Crystal	Symmetry	System	Method	Result
orthorhombic Pb<sub>3</sub>ZrTi<sub>2</sub>O<sub>9</sub>	Cmmm, orthorhombic	external pressure of 2 GPa	r2SCAN	maximum first-shell bond length around oxygen 2.092 angstrom; volume change -1.145 %
orthorhombic SnSi<sub>2</sub>O<sub>6</sub>	C222, orthorhombic	+2% axial strain in the [010] direction	LDA	maximum first-shell bond length around oxygen 1.606 angstrom; mean transverse normal strain -0.665 %
orthorhombic SnGeO<sub>4</sub>	Cmmm, orthorhombic	under biaxial strain of -1.5% in the (010) plane	PBE	maximum first-shell bond length around oxygen 2.112 angstrom; lattice strain perpendicular to the (010) planes 0.368 %
ferroelectric orthorhombic zirconium dioxide	-	+2.4% axial strain in the [001] direction	PBEsol	maximum first-shell bond length around oxygen 2.261 angstrom; mean transverse normal strain -0.555 %
orthorhombic La<sub>2</sub>Ti<sub>2</sub>O<sub>7</sub> (lanthanum dititanate)	Cmc2<sub>1</sub>, orthorhombic	-	PBE	maximum first-shell bond length around oxygen 1.996 angstrom
AuO2F6	P-1	at 1.5 GPa	r2SCAN+D3(BJ)	maximum first-shell bond length around oxygen 1.164 angstrom; volume change -5.051 %
orthorhombic Sr<sub>2</sub>HfTiO<sub>6</sub>	Amm2, orthorhombic	under biaxial strain of -2.4% in the (001) plane	PBEsol	maximum first-shell bond length around oxygen 2.045 angstrom; lattice strain perpendicular to the (001) planes 1.973 %
gamma-TaNO	-	under biaxial strain of -1.6% in the (001) plane	r2SCAN	maximum first-shell bond length around oxygen 1.951 angstrom; lattice strain perpendicular to the (001) planes 1.028 %